Computed values

Compound	Symmetry	Method	Result
LaIn2Al2	I4/mmm	vdW-DF3-opt2	mean density of states in a window of roughly ±0.2 eV centred on E_F 0.511 states/eV per atom
Sn6S5Se	P-3m1	LDA	G_Hill 36.69 GPa; modulus of elasticity (Hill average) 92.37 GPa; single-crystal elastic constant C11 111.3 GPa; single-crystal elastic constant C12 32.03 GPa; single-crystal elastic constant C13 48.79 GPa; single-crystal elastic constant C33 92.73 GPa